Computed values

Q: What does r²SCAN+SOC give for a neutral Mg vacancy in BaMgAg in I4/mmm (30-atom cell, from the pure elements) (remark: doubtful: it includes the strain energy of another functional's geometry)?
A: The defect formation energy is 0.85 eV.

Task: estimate the PET-OMAD-S (machine-learned potential) result for neutral platinum on the palladium site (5-fold site) in Ca2PtPd3Si4 in P-4m2, #115 (vs. pure elements, 40 atoms/cell).
Answer: defect formation energy -0.59 eV

Task: estimate the GGA-PBEsol result for neutral chromium on the cadmium site in CdCrF6 in R-3, #148 (vs. pure elements, 32 atoms/cell).
Answer: defect formation energy -1.74 eV

Q: What does GGA-PBEsol give for a neutral hydrogen interstitial defect in double perovskite LiLa2SbO6 (vs. pure elements, 40 atoms/cell)?
A: The defect formation energy is 1.80 eV.

Q: What does SCAN+rVV10 give for a neutral In vacancy in InGaAl2N4 in Amm2 (32-atom cell, from the pure elements) (remark: doubtful: it includes the strain energy of another functional's geometry)?
A: The defect formation energy is 5.48 eV.

Task: estimate the r2SCAN meta-GGA result for a neutral oxygen vacancy defect (site 2 of 8) in Mg4CdZn3O8 in P3m1, #156 (vs. pure elements, 48 atoms/cell).
Answer: defect formation energy 5.07 eV

Q: What does r2SCAN meta-GGA give for a neutral platinum vacancy defect in Mg3Pt2PdGa3 in P31m, #157 (vs. pure elements, 27 atoms/cell)?
A: The defect formation energy is 2.19 eV.

Q: What does r²SCAN+SOC give for a neutral molybdenum vacancy defect (next to 3 S and 3 Se) in TaMoS3Se in P3m1, #156 (vs. pure elements, 36 atoms/cell) (remark: doubtful: it includes the strain energy of another functional's geometry)?
A: The defect formation energy is 5.82 eV.

Q: What does GGA-PBEsol give for a neutral gallium self-interstitial in LaFe2Ga9 in P6/mmm, #191 (vs. pure elements, 24 atoms/cell)?
A: The defect formation energy is 1.43 eV.

Task: estimate the revTPSS result for a neutral platinum vacancy defect in YPtPdIn in P-3m1, #164 (vs. pure elements, 32 atoms/cell) (remark: doubtful: it includes the strain energy of another functional's geometry).
Answer: defect formation energy 1.90 eV

Task: estimate the GGA-PBEsol result for a neutral calcium vacancy defect in CaPd2O4 in I41/a, #88 (vs. pure elements, 28 atoms/cell) (remark: doubtful: it relaxed to a cell whose proportions differ from the given one's by over 8%).
Answer: defect formation energy 9.02 eV

Task: estimate the r²SCAN+SOC result for a neutral iridium vacancy defect in Ca2IrAgC in P4/mmm, #123 (vs. pure elements, 30 atoms/cell) (remark: doubtful: it includes the strain energy of another functional's geometry).
Answer: defect formation energy 3.83 eV

Task: estimate the HSE06 hybrid DFT result for a neutral selenium vacancy defect in Cd2Zn2S3Se in Amm2, #38 (vs. pure elements, 32 atoms/cell) (remark: doubtful: it includes the strain energy of another functional's geometry).
Answer: defect formation energy 2.67 eV

Task: estimate the GGA-PBEsol result for neutral zinc on the ruthenium site in Sc4RuZn in P4/mmm, #123 (vs. pure elements, 24 atoms/cell).
Answer: defect formation energy 0.63 eV

Task: estimate the DFT-LDA result for a neutral Al-on-Pt antisite in PtNiAl2 in I-4m2 (36-atom cell, from the pure elements) (remark: doubtful: it includes the strain energy of another functional's geometry).
Answer: defect formation energy 1.61 eV

Task: estimate the GGA-PBEsol result for a neutral Sc-on-Co antisite in Sc2Co3Pt in P63/mmc (36-atom cell, from the pure elements).
Answer: defect formation energy 0.63 eV

Q: What does SOGGA give for a neutral rubidium vacancy defect in Rb2MgZnF6 in P4/mmm, #123 (vs. pure elements, 30 atoms/cell) (remark: doubtful: it includes the strain energy of another functional's geometry)?
A: The defect formation energy is 6.15 eV.

Task: estimate the GGA-PBEsol result for a neutral H vacancy (site 1 of 3) in CsB3H8 in Cmcm (72-atom cell, from the pure elements).
Answer: defect formation energy 1.85 eV

Q: What does r2SCAN meta-GGA give for a neutral tellurium vacancy defect (next to 3 Mg and 1 Zn) in MgBeZn2Te4 in P3m1, #156 (vs. pure elements, 32 atoms/cell)?
A: The defect formation energy is 3.34 eV.

Q: What does PET-MAD-S 1.6+D3(BJ) (machine-learned potential) give for a neutral tellurium vacancy defect (7-fold site) in Na2PtTe2 in Cmc21, #36 (vs. pure elements, 30 atoms/cell)?
A: The defect formation energy is 2.72 eV.

Q: What does r2SCAN meta-GGA give for a neutral phosphorus vacancy defect (site 2 of 2) in Sc8P3S4 in C2/m, #12 (vs. pure elements, 30 atoms/cell)?
A: The defect formation energy is 3.75 eV.

Q: What does GGA-PBEsol give for a neutral Ga interstitial in Ga3P2As in P3m1 (48-atom cell, from the pure elements) (remark: doubtful)?
A: The defect formation energy is 2.45 eV.

Q: What does rev-vdW-DF2 give for a neutral nitrogen vacancy defect (next to 4 Hf, 1 Ti and 1 Zr) in Hf3Zr3Ti2N8 in Cm, #8 (vs. pure elements, 48 atoms/cell) (remark: doubtful: it includes the strain energy of another functional's geometry)?
A: The defect formation energy is 3.93 eV.

Q: What does GGA-PBEsol give for a neutral carbon interstitial defect in RhZn15 in P312, #149 (supercell size: 48 atoms, chemical potential limit: Rh-rich)?
A: The defect formation energy is 3.15 eV.

Task: estimate the GGA-PBEsol result for a neutral Pt-on-Cu antisite in Pt2CuAl6 in Immm (36-atom cell, from the pure elements).
Answer: defect formation energy -2.08 eV

Q: What does GGA-PBEsol give for a neutral gallium vacancy defect (site 3 of 3) in Y2PdAu3Ga4 in P-4m2, #115 (vs. pure elements, 30 atoms/cell)?
A: The defect formation energy is 1.39 eV.

Task: estimate the HSE06 hybrid DFT result for a neutral oxygen vacancy defect (3-fold site) in Sr2MgPoO6 in C2/m, #12 (vs. pure elements, 30 atoms/cell) (remark: doubtful: it includes the strain energy of another functional's geometry).
Answer: defect formation energy 1.89 eV

Task: estimate the r2SCAN meta-GGA result for neutral tin on the palladium site (site 2 of 5) in NbPd12Sn3 in P4/mmm, #123 (vs. pure elements, 32 atoms/cell).
Answer: defect formation energy 2.24 eV

Q: What does DFT-LDA give for neutral aluminum on the niobium site (site 1 of 2) in Nb4AlC2P in P-6m2, #187 (vs. pure elements, 32 atoms/cell) (remark: doubtful: it includes the strain energy of another functional's geometry)?
A: The defect formation energy is 2.56 eV.

Task: estimate the SevenNet-l3i5 (machine-learned potential) result for neutral zinc on the cobalt site in SrCoZnP in P4/nmm, #129 (vs. pure elements, 32 atoms/cell).
Answer: defect formation energy 0.74 eV

Q: What does GGA-PBEsol give for a neutral nickel self-interstitial in H6Cu3NiO6Cl2 in R-3m, #166 (vs. pure elements, 36 atoms/cell) (remark: doubtful: the cells may be in different spin or electronic states, so their differences needn't come from the stated change)?
A: The defect formation energy is 1.14 eV.

Task: estimate the HSE06 hybrid DFT result for a neutral yttrium vacancy defect (site 3 of 3) in Y5S6 in C2/m, #12 (supercell size: 33 atoms, chemical potential limit: S-rich) (remark: doubtful: it includes the strain energy of another functional's geometry).
Answer: defect formation energy -3.10 eV